DFT results

| Crystal | Symmetry | Case | Functional | Result |
|---|---|---|---|---|
| HgAsO3 | P-31m | (10-11) surface | r²SCAN | ionization energy 7.33 eV |
| ZrCuSiAs | P4/nmm, tetragonal | - | r²SCAN | bulk modulus 133 GPa |